First-principles data

- wurtzite AlN [P63mc], Ca on Al's site next to Zn on Al's site, charge +1, spin 3/2, about Cs symmetry, nucleus: Al with 4 N at 1.86 to 1.90 Å, 1.9 Å from the atom with the most spin, mean of 2 alike, the higher in isotropic coupling's size of 2 such: r2SCAN on HSE06 geometries (remark: a state with opposed spins is lower; the ground state is unsure; the isotropic part lacks core polarization) isotropic ²⁷Al hyperfine coupling a -8.59 MHz, axial ²⁷Al hyperfine coupling b (A∥ = a + 2b) 0.21 MHz